Computed values

BN (space group P-6m2), S substituting for N (site 1 of 2), 1 in 18
functional: LDA
remark: doubtful
cell spin magnetic moment: 0.282 μB
maximum local spin moment: 0.011 μB

Sc3InN4 (space group P4/mmm), neutral Sc vacancy (site 2 of 2), 32-atom cell
functional: vdW-DF
remark: doubtful: the moment doesn't fit the electron count, so bands are partly filled on this k-mesh
cell spin magnetic moment: 1.134 μB
maximum local spin moment: 0.214 μB

TiO2 (space group I4/mmm), indium replacing titanium, 8.33% In-doped
functional: LDA
remark: doubtful: the moment doesn't fit the electron count, so bands are partly filled on this k-mesh
cell spin magnetic moment: 0.852 μB
maximum local spin moment: 0.132 μB

Sc4YN5 (space group C2/m), carbon replacing nitrogen (next to 4 Sc and 2 Y), 6.67% C-doped
functional: GGA-PBE
remark: doubtful
cell spin magnetic moment: 0.105 μB
maximum local spin moment: 0.035 μB

In2GaAlO6 (space group P-6m2), lead replacing indium, 1 of 6 replaced
functional: GGA-PBE
remark: doubtful: the moment doesn't fit the electron count, so bands are partly filled on this k-mesh
cell spin magnetic moment: 0.885 μB
maximum local spin moment: 0.136 μB

ceria (CeO2) (space group Fm-3m), neodymium replacing cerium, 1 of 8 replaced
functional: WC
cell spin magnetic moment: 2 μB
maximum local spin moment: 2.334 μB

Ga4Se3S (space group P3m1), Hg substituting for Ga (site 6 of 8), 1 in 24
functional: PBE+D3(BJ)
remark: doubtful
cell spin magnetic moment: 0.120 μB
maximum local spin moment: 0.010 μB

TiSiC2 (space group P3m1), neutral native titanium interstitial, 36-atom supercell
functional: GGA-PBE
remark: doubtful
cell spin magnetic moment: 0.149 μB
maximum local spin moment: 0.119 μB